First-principles data

Ca2MgP2 (Cmc21) was studied in r2SCAN, where its G-modulus equals 35 GPa and its Young's modulus equals 86 GPa.